* GaGdO₃ (R3c): HSE06 (remark: doubtful: the cell and its end members may not have kept one structure) formation energy referenced to the R3̄c phases of Ga₂O₃ and Gd₂O₃ -16.42 meV/atom